Task: estimate the r²SCAN on HSE06 geometries result for a pair made of a Ta atom occupying a Hf lattice site and a N atom occupying an O lattice site in HZO in Pc, #7 (polar orthorhombic phase, Hf and Zr in alternate (001) planes, charge +1, spin 1/2, on the O site with 2 Hf and 1 Zr at a mean 2.11 Å, about C1 symmetry, nucleus: O with 1 Ta at 2.15 Å, 2 Zr at 2.17 to 2.31 Å, 1 Hf at 2.18 Å and 1 O at 2.46 Å, 2.63 Å from the atom with the most spin) (remark: this charge is never the stable one).
Answer: ¹⁷O quadrupolar coupling constant CQ -2.59 MHz and net spin within the atom's Voronoi cell 0.046 electrons

Q: What does TASK on r²SCAN geometries give for germanium (space group Fd-3m) substitutionally doped with manganese to 6.8×10²⁰ atoms/cm³ (1.56 atomic percent) (non-SOC calculation, ordered array of neutral impurities, host at its undoped r2SCAN lattice constants, conduction band edge defined at L) (remark: not checked against measurements; its carriers are neither clearly free nor bound)?
A: The ΔE on doping of the lowest split CBM level (minority spin) is 0.052 eV, the spectral weight of the lowest level of the split conduction band edge (minority spin) is 71 %, the shift of the second-lowest minority-spin CBM-derived level upon doping is 0.362 eV and the spectral weight of the second-lowest minority-spin level derived from the conduction-band edge is 12 %.

Task: estimate the r²SCAN+rVV10//rev-vdW-DF2 result for the reaction Rh(EtCp)(chd)* → Rh(chd)* + (EtCp)* on Rh(111) precovered with 7.6 CO per nm² (1.57 nm² cell, chd: 1,3-cyclohexadiene) (remark: the same calculation in rev-vdW-DF2 missed its lab check on clean surfaces' barriers; a lower path may have been missed; any barrier to entering the layer is left out; DFT didn't follow the whole path; the slab's lower magnetic state isn't used).
Answer: apparent activation energy relative to the gas-phase reactant -2.41 eV

Q: What does r²SCAN+rVV10 give for molybdenum on the aluminum site near the a-Al2O3/1L-MoS2 interface (2.3 Å from interface 1 in a-Al2O3, coordinated by 4 O) (remark: one site in one model; includes a wider rearrangement of the stack; not converged with the cell's size; a broken-symmetry spin state; its depth differs with its charge; the same calculation in HSE06 missed its lab check)?
A: The U_eff = E(q+1) + E(q−1) − 2E(q) at q = 0 is 0.20 eV.

Q: What does PBE0-D3(BJ)//ωB97X-D3(BJ) give for the capture of a free electron by vapor-phase LaCl3(CO) with dissociation to LaCl3⁻ + CO (remark: not checked against measurements)?
A: The minimum energy thermochemically required for the reaction at 0 K is -0.97 eV.

Q: What does harmonic transition-state theory on r²SCAN+rVV10//rev-vdW-DF2 give for Hf(N(CH3)2)2(NH3)* → Hf(N(CH3)2)2* + NH3* on Hf/N-terminated HfN(100) (remark: the same calculation in rev-vdW-DF2 missed its lab check on barriers; only an estimate, as no saddle converged)?
A: The log₁₀ of the forward rate constant kf (s⁻¹) at 200 °C is 2.6, the log₁₀ of the forward rate constant kf (s⁻¹) at 300 °C is 4.5, the log₁₀ of the forward rate constant kf (s⁻¹) at 400 °C is 5.8 and the lg(k_rev/s⁻¹) at 300 °C, site-normalised, unit coverages is 4.1.

Q: What does r²SCAN-D4//ωB97X-D3(BJ) give for the gas-phase dissociative ionization e⁻ + WOCl4(py) → WCl4(py) + O⁺ + 2 e⁻ (py: pyridine) (remark: not checked against measurements)?
A: The minimum energy thermochemically required for the reaction at 0 K is 19.78 eV.

Task: estimate the RPBE on rescaled rev-vdW-DF2 geometries result for Zr substituting for one Ru atom in the top layer of the Al/Ru-terminated RuAl(110) surface (remark: the same calculation in rev-vdW-DF2 missed its lab check on pure metals).
Answer: substitution energy of Zr for Ru relative to bulk Zr and bulk Ru -0.64 eV and segregation energy E_seg with respect to the same type of site at a depth of 4.2 Å (negative if this site is favoured) -0.96 eV

Q: What does optB86b-vdW on r²SCAN geometries give for a Li atom occupying a vanadium lattice site in trigonal divanadium nitride in P-31m, #162 (remark: not checked against measurements)?
A: The heat of solution of lithium (references: bulk Li and bulk V) is 1.26 eV.

Q: What does r²SCAN+rVV10 give for the reaction OH* + AcOH → OAc* + H2O (surface group's replacement) on hydroxylated anatase TiO2(001), with 4.7 terminal OH per nm² (1.28 nm² cell) (remark: not checked against measurements)?
A: The pre-reaction adsorption energy, negative when bound is -0.98 eV, the overall reaction energy, from separated reactants to separated products is -0.08 eV, the ΔE_rxn from the separated reactants to the separated products, at the most favourable site found is -0.14 eV, the reaction energy from separated reactants to adsorbed products, before desorption is -0.77 eV and the E_des (product) is 0.69 eV.

Q: What does r²SCAN+rVV10 give for the reaction BCl3(g) → BCl2* + Cl* (dissociative adsorption) at two top atoms that face each other across a trough (bare Si and bare Si) on Si(110) surface with its remaining dangling bonds terminated by H (cell cross-section 1.25 nm² parallel to the surface) (remark: not checked against measurements)?
A: The reaction energy with the separated reactants as the zero of energy, to the product is -2.32 eV.

Task: estimate the r2SCAN result for an O atom (bonded to 1 Ga and 2 Zn; 3.10 Å from the defect) at an O vacancy holding two H (charge 0; as two H on metals; the missing O was bonded to 1 Ga and 3 Zn; nearest metals Ga at 1.7 Å, Zn at 2.2 Å, Zn at 2.4 Å, Zn at 2.5 Å and Zn at 3.3 Å) in amorphous GaZnO_x (Ga/Zn = 1/2) (remark: not checked against measurements; a learned potential made the glass; includes a lasting rearrangement of the glass; with the core hole its sign may differ).
Answer: O 1s BE shift (initial state only) vs. mean O BE of the defect-free film -0.49 eV and initial-state ΔBE(O 1s) vs. the same atom without the defect 0.12 eV

Q: What does PBEsol on rescaled r²SCAN geometries give for an extra O atom in amorphous W39Si23N38 (in one cell, at the highest saddle of the easiest endless path, with nearby atoms Si 1.78, Si 1.89, W 2.44 Å away, without zero-point energy) (remark: not checked against measurements; for H in metallic glasses such barriers are mostly above the measured ones; a learned potential made the glass)?
A: The permeability activation energy EΦ per atom referenced to ³O2(g) is -0.99 eV and the diffusion energy barrier is 3.18 eV.

Task: estimate the rev-vdW-DF2 result for interstitial N in the subsurface of Al/Ni-terminated NiAl(110) (N adlayer at 10.0 at./nm² (7 at./cell), most weakly held atom buried at its energetically preferred site 2.15–4.3 Å down, rest of the layer still on the surface) (remark: the layer reconstructs the surface, and other reconstructions may be lower).
Answer: wavenumber ν̃ of the lowest of three localised nitrogen vibrations in a static lattice 365 cm^-1, middle of the three vibrational frequencies of N (host atoms fixed) 564 cm^-1 and N vib. freq. (fixed host, max. of 3 modes) 662 cm^-1

Q: What does PBEsol on r²SCAN geometries give for an extra Zn atom in amorphous La2Si2O7 (charge 0, mean over cells' lowest sites) (remark: not checked against measurements; a learned potential made the glass)?
A: The incorporation energy with respect to bulk Zn is 1.61 eV and the solution energy referenced to the isolated Zn atom is 0.03 eV.

Q: What does rev-vdW-DF2 give for the band of the Si-O stretch of OH bonded to Si (one mode per cell) at the reacting site after the step Hf-O-H* + Hf(NMe2)4 → Hf-O-Hf(NMe2)3* + HNMe2 (earlier: HfCl4 binds at O-H and loses Cl as HCl, then H2O replaces the grafted group's Cl with OH, releasing HCl (three times)) on alpha-cristobalite SiO2 (101) surface carrying 4.9 × 10¹⁴ single silanols/cm² (cell covering 1.6 square nanometres) (remark: the product may have lower forms)?
A: The ⟨d⟩ of the stretching bonds is 1.613 Å.

Q: What does r2SCAN give for C on O's site next to Mg on Al's site in α-Al2O3 in R-3c (charge +1) (remark: such values missed their lab check, which had only other elements)?
A: The ΔEB(Al 2p) w.r.t. perfect bulk (initial-state approx., 1 atom, 2.1 Å from defect center) is 0.24 eV, the ΔEB(Al 2p) w.r.t. perfect bulk (initial-state approx., 1 atom, 2.3 Å from defect center) is -0.05 eV, the ΔEB(Al 2p) w.r.t. perfect bulk (initial-state approx., 1 atom, 2.8 Å from defect center) is 0.59 eV, the ΔEB(Al 2p) w.r.t. perfect bulk (initial-state approx., 1 atom, 3.2 Å from defect center) is 0.62 eV and the ΔEB(Al 2p) w.r.t. perfect bulk (initial-state approx., 1 atom, 4.8 Å from defect center) is 0.63 eV.

Task: estimate the RPBE result for Bi at an Co lattice site, (0001)⟨11-20⟩ edge dislocation, in hexagonal cobalt in P63/mmc, #194 (b = 1/3⟨11-20⟩, line direction ⟨1-100⟩, slip plane (0001), one defect per 8.7 Å of dislocation line).
Answer: distance between Bi and its closest neighboring atom at the core 2.59 Å, Löwdin charge on Bi at the dislocation core -0.41 e, Hirshfeld μ(Bi), core site 0.07 Bohr magnetons, distance r from the core center, most stable site 2.2 Å and percentage excess in Voronoi volume at its preferred site in the pristine core 5.4 %

Q: What does r²SCAN+rVV10 give for a shorted capacitor of polar (Pca21) Hf0.5Zr0.5O2 (001) between RuAl(110) electrodes (8 cation planes thick, ordered alloy, CsCl-type RuAl strained to fit the film, abrupt single-domain model, polarization counted from cubic fluorite, with 1/2 O removed and 1/2 N added for each outermost cation at its top interface, polarized away from the top interface) (remark: not checked against measurements)?
A: The zero-field surface-normal polarization of the local structure at mid-thickness (cubic fluorite taken as P = 0) is 54.7 μC/cm², the electric displacement field (D) at the film midplane is 54.7 μC/cm², the through-thickness strain in the middle of the film relative to bulk strained to the same in-plane lattice is -0.1 % and the average out-of-plane polar cation–anion displacement in the bulk is 0.29 Å.

Q: What does r²SCAN molecular dynamics give for one impact of a neutral 25 eV Ar atom on fluorinated monoclinic HfO2(-111) surface with 18.3 F atoms per nm² (incident at 30° from the normal, on a line that passes 1.72 Å from F 1.0 Å above the top and 1.09 Å from Hf 0.5 Å below the top, slab at 0 K, depths below the host's highest atom, negative above it) (remark: one trajectory, not a mean)?
A: The distance from the impinging particle to its closest neighbor after 1.2 fs of simulation time is 3.24 Å, the distance from the impinging particle to its closest neighbor after 7.1 fs of simulation time is 2.72 Å, the distance from the impinging particle to its closest neighbor after 13 fs of simulation time is 2.27 Å, the distance from the impinging particle to its closest neighbor after 19 fs of simulation time is 2.00 Å, the distance from the impinging particle to its closest neighbor after 25.1 fs of simulation time is 2.06 Å and the distance from the impinging particle to its closest neighbor after 31.5 fs of simulation time is 1.94 Å.

Q: What does transition-state theory on PBEsol with r²SCAN+rVV10's prefactor give for the W monomer on Cu(111) with a quarter of the first-layer atoms replaced by Bi (remark: not checked against measurements; the adatom is metastable, as it's lower once it enters or rearranges the surface; functionals disagree on its spin; the added element's arrangement is assumed)?
A: The rate constant k_hop(25 °C) per path, easiest direction is 0.89 s⁻¹, the rate constant k_hop(100 °C) per path, easiest direction is 300 s⁻¹, the rate constant k_hop(250 °C) per path, easiest direction is 220000 s⁻¹ and the rate constant k_hop(400 °C) per path, easiest direction is 8.8e+06 s⁻¹.

Q: What does ωB97M-V//ωB97X-D3(BJ) give for the reactant complex of the gas-phase abstraction Ir(Me-amd)(CO)2 + CH3 → Ir(CH3NC(CH3)NCH2)(CO)2 + CH4 (doublet; Me-amd: N,N'-dimethylacetamidinate) (remark: not checked against measurements)?
A: The relative enthalpy ΔH at 298 K (isolated reactants taken as zero) is -6.6 kJ/mol.

Q: What does ωB97M-V/SMD//B3LYP-D4 give for the intermediate in the aqueous cleavage of the Si-N bond of Si(OPO(OH)2)(OH)2-NHSiH3 (a cluster model of nitride in phosphoric acid) by water (helped by NH3) (3 further explicit waters, etchant at 1 mol/L, associative path; at this point: adduct)?
A: The WBI of the Si–N bond to the leaving group is 0.39, the IAO charge on the central Si atom is 1.84 e and the intrinsic atomic orbital (IAO) charge of the departing nitrogen is -0.94 e.

Q: What does PBEsol give for a perovskite cell of 8 SrTiO3 units with 4 of its strontium atoms replaced by barium (one quasi-random cell, (110) film at 0% biaxial strain, space group Cc, pseudocubic axes a ≤ b) (remark: not checked against measurements; for one orientation of the dopants; the cell is polar, so this may be a frozen ferroelectric's response; omits the quantum motion that keeps real SrTiO3 non-polar; includes local shifts around the defects)?
A: The formal-charge ionic polarization is 18.9 μC/cm².